{"formula": "CuWS4", "sg": "P2/c", "case": "under an applied pressure of 2 GPa", "xc": "WC", "average volume per atom [Å3/atom]": 16.5}
{"formula": "Li3MgIr4Zn4", "sg": "Cm", "xc": "r2SCAN", "average volume per atom [Å3/atom]": 13.6}
{"formula": "LiF2H", "sg": "R-3m", "case": "+3% biaxial strain parallel to (11-20)", "xc": "LDA", "average volume per atom [Å3/atom]": 8.3}
{"formula": "CBr3F3Ge", "sg": "C2/m", "case": "under an applied pressure of 2 GPa", "xc": "rVV10", "average volume per atom [Å3/atom]": 20.9}